Computed values

formula  symmetry  method  remark  hole mass (harmonic mean over directions) [m_e]
LaMnBiO6  P312  MS0  not the ground state; doubtful  3.435